Calculations on β-AlGaO3 (ε_[010] = -3%, uniaxial) with MACE-MPA-0+D3(BJ) (machine-learned potential) yield a strain-induced change in total energy of 8.785 meV/atom and a uniaxial stress σ (positive in tension) of -9.210 GPa.